binary-encounter-Bethe (BEB) theory on G0W0 levels//ωB97X-D3(BJ) gives gaseous HfCpF3 (name: (cyclopentadienyl)trifluorohafnium) (remark: not checked against measurements) a total electron-impact ionization cross section at 70 eV of 17.6 Å², a total electron-impact ionization cross section at 100 eV of 17.9 Å², a total electron-impact ionization cross section at 200 eV of 15.1 Å², a total electron-impact ionization cross section at 500 eV of 9.35 Å² and a total electron-impact ionization cross section at 1000 eV of 5.80 Å².
binary-encounter-Bethe (BEB) theory on G0W0 levels//ωB97X-D3(BJ) predicts that gaseous AlMe2(nBu) (name: butyldimethylaluminium) (remark: not checked against measurements) has a total electron-impact ionization cross section at 70 eV of 21.9 Å², a total electron-impact ionization cross section at 100 eV of 21.0 Å², a total electron-impact ionization cross section at 200 eV of 16.2 Å², a total electron-impact ionization cross section at 500 eV of 9.28 Å² and a total electron-impact ionization cross section at 1000 eV of 5.57 Å².
binary-encounter-Bethe (BEB) theory on G0W0 levels//ωB97X-D3(BJ) predicts that gaseous Sn(vinyl)2 (name: divinyltin) (remark: not checked against measurements) has a total electron-impact ionization cross section at 70 eV of 15.4 Å², a total electron-impact ionization cross section at 100 eV of 14.5 Å², a total electron-impact ionization cross section at 200 eV of 10.9 Å², a total electron-impact ionization cross section at 500 eV of 6.20 Å² and a total electron-impact ionization cross section at 1000 eV of 3.70 Å².
binary-encounter-Bethe (BEB) theory on G0W0 levels//ωB97X-D3(BJ) gives gaseous TeH(OSiMe3) (name: hydrido(trimethylsiloxo)tellurium) (remark: not checked against measurements) a total electron-impact ionization cross section at 70 eV of 20.2 Å², a total electron-impact ionization cross section at 100 eV of 19.3 Å², a total electron-impact ionization cross section at 200 eV of 14.9 Å², a total electron-impact ionization cross section at 500 eV of 8.51 Å² and a total electron-impact ionization cross section at 1000 eV of 5.10 Å².
binary-encounter-Bethe (BEB) theory on G0W0 levels//ωB97X-D3(BJ) gives gaseous SbBr (name: antimony monobromide) (remark: not checked against measurements) a total electron-impact ionization cross section at 70 eV of 9.39 Å², a total electron-impact ionization cross section at 100 eV of 8.50 Å², a total electron-impact ionization cross section at 200 eV of 6.08 Å², a total electron-impact ionization cross section at 500 eV of 3.30 Å² and a total electron-impact ionization cross section at 1000 eV of 1.93 Å².
binary-encounter-Bethe (BEB) theory on G0W0 levels//ωB97X-D3(BJ) predicts that gaseous [LiH]2 (name: lithium hydride dimer) (remark: not checked against measurements) has a total electron-impact ionization cross section at 70 eV of 5.24 Å², a total electron-impact ionization cross section at 100 eV of 4.61 Å², a total electron-impact ionization cross section at 200 eV of 3.22 Å², a total electron-impact ionization cross section at 500 eV of 1.73 Å² and a total electron-impact ionization cross section at 1000 eV of 1.02 Å².
binary-encounter-Bethe (BEB) theory on G0W0 levels//ωB97X-D3(BJ) gives gaseous RhO(OH) (name: hydroxooxorhodium) (remark: not checked against measurements) a total electron-impact ionization cross section at 70 eV of 9.32 Å², a total electron-impact ionization cross section at 100 eV of 9.42 Å², a total electron-impact ionization cross section at 200 eV of 8.02 Å², a total electron-impact ionization cross section at 500 eV of 5.01 Å² and a total electron-impact ionization cross section at 1000 eV of 3.12 Å².
binary-encounter-Bethe (BEB) theory on G0W0 levels//ωB97X-D3(BJ) predicts that gaseous c-Si5H10 (name: cyclopentasilane) (remark: not checked against measurements) has a total electron-impact ionization cross section at 70 eV of 22.0 Å², a total electron-impact ionization cross section at 100 eV of 20.1 Å², a total electron-impact ionization cross section at 200 eV of 14.5 Å², a total electron-impact ionization cross section at 500 eV of 7.86 Å² and a total electron-impact ionization cross section at 1000 eV of 4.62 Å².
binary-encounter-Bethe (BEB) theory on G0W0 levels//ωB97X-D3(BJ) gives gaseous ReS3 (name: rhenium trisulfide) (remark: not checked against measurements) a total electron-impact ionization cross section at 70 eV of 16.8 Å², a total electron-impact ionization cross section at 100 eV of 15.8 Å², a total electron-impact ionization cross section at 200 eV of 11.9 Å², a total electron-impact ionization cross section at 500 eV of 6.72 Å² and a total electron-impact ionization cross section at 1000 eV of 4.01 Å².
binary-encounter-Bethe (BEB) theory on G0W0 levels//ωB97X-D3(BJ) gives gaseous Pt(OH) (name: hydroxoplatinum) (remark: not checked against measurements) a total electron-impact ionization cross section at 70 eV of 9.81 Å², a total electron-impact ionization cross section at 100 eV of 9.61 Å², a total electron-impact ionization cross section at 200 eV of 7.84 Å², a total electron-impact ionization cross section at 500 eV of 4.74 Å² and a total electron-impact ionization cross section at 1000 eV of 2.91 Å².
binary-encounter-Bethe (BEB) theory on G0W0 levels//ωB97X-D3(BJ) gives gaseous MnCp(CO)2(PF3) (name: dicarbonyl(cyclopentadienyl)(trifluorophosphine)manganese) (remark: not checked against measurements) a total electron-impact ionization cross section at 70 eV of 26.5 Å², a total electron-impact ionization cross section at 100 eV of 27.0 Å², a total electron-impact ionization cross section at 200 eV of 23.1 Å², a total electron-impact ionization cross section at 500 eV of 14.5 Å² and a total electron-impact ionization cross section at 1000 eV of 9.04 Å².
binary-encounter-Bethe (BEB) theory on G0W0 levels//ωB97X-D3(BJ) predicts that gaseous GeMe3(NHMe) (name: trimethyl(methylamino)germane) (remark: not checked against measurements) has a total electron-impact ionization cross section at 70 eV of 19.3 Å², a total electron-impact ionization cross section at 100 eV of 18.5 Å², a total electron-impact ionization cross section at 200 eV of 14.4 Å², a total electron-impact ionization cross section at 500 eV of 8.27 Å² and a total electron-impact ionization cross section at 1000 eV of 4.97 Å².